DFT results

When the (110) surface of ordered InAs<sub>0.5</sub>Sb<sub>0.5</sub> (Pmc2<sub>1</sub>) (11.6 Å film) is calculated with r2SCAN, the mean distance to the nearest neighbour is 2.670 Å, the distance between the film's outermost nuclei is 9.840 Å and the shortest distance between two atoms is 2.556 Å.